Simulation summary

Task: estimate the r2SCAN meta-GGA result for monoclinic Sc₂In₂AlN₅ (C2/m) (+0.75% uniaxial strain along [010]).
Answer: longest In–X distance (X = first-shell neighbor) 2.402 Å and average strain perpendicular to the loading direction -0.157 %

Task: estimate the DFT (PBE) result for monoclinic Sc₃InN₄ (C2/m) (+1.6% biaxial strain in the (100) plane).
Answer: longest In–X distance (X = first-shell neighbor) 2.370 Å and ε⊥ (normal to the (100) plane) -0.734 %

Q: What does DFT (PBE) give for InGaP2 (Pmn21) (-1.5% biaxial strain in the (001) plane)?
A: The longest In–X distance (X = first-shell neighbor) is 2.566 Å and the ε⊥ (normal to the (001) plane) is 1.407 %.

Task: estimate the DFT (PBEsol) result for monoclinic In₄As₃Sb (Cm) (+0.8% uniaxial strain along [100]).
Answer: longest In–X distance (X = first-shell neighbor) 2.816 Å and average strain perpendicular to the loading direction -0.197 %

Q: What does DFT (PBEsol) give for La2ScInO6 (P21/c) (+2.4% biaxial strain in the (001) plane)?
A: The longest In–X distance (X = first-shell neighbor) is 2.233 Å and the ε⊥ (normal to the (001) plane) is -2.146 %.

Task: estimate the DFT-LDA result for monoclinic InGa₄AlN₆ (Cm) (+2% uniaxial strain along [100]).
Answer: longest In–X distance (X = first-shell neighbor) 2.114 Å and average strain perpendicular to the loading direction -0.545 %

Task: estimate the DFT (PBEsol) result for orthorhombic In₂PbP₂ (Cmcm) (-0.8% uniaxial strain along [100]).
Answer: longest In–X distance (X = first-shell neighbor) 3.199 Å and average strain perpendicular to the loading direction 0.114 %

Task: estimate the DFT (PBE) result for orthorhombic InGaSe₂ (I222) (-2% biaxial strain in the (001) plane).
Answer: longest In–X distance (X = first-shell neighbor) 3.390 Å and ε⊥ (normal to the (001) plane) 1.712 %

Q: What does DFT (PBEsol) give for In3AlP2As2 (Cm) (+1.5% biaxial strain in the (100) plane)?
A: The longest In–X distance (X = first-shell neighbor) is 2.643 Å and the ε⊥ (normal to the (100) plane) is -0.887 %.

Task: estimate the DFT (PBEsol) result for orthorhombic In₃GaP₃As (Pmm2) (+2.4% biaxial strain in the (001) plane).
Answer: longest In–X distance (X = first-shell neighbor) 2.626 Å and ε⊥ (normal to the (001) plane) -2.631 %

Task: estimate the r2SCAN meta-GGA result for orthorhombic InAl₂As₂Sb (Imm2) (-1% uniaxial strain along [001]).
Answer: longest In–X distance (X = first-shell neighbor) 2.764 Å and average strain perpendicular to the loading direction 0.336 %

Q: What does r2SCAN meta-GGA give for monoclinic indium oxide (In₂O₃) (C2/m) (-1% biaxial strain in the (100) plane)?
A: The longest In–X distance (X = first-shell neighbor) is 2.281 Å and the ε⊥ (normal to the (100) plane) is 0.953 %.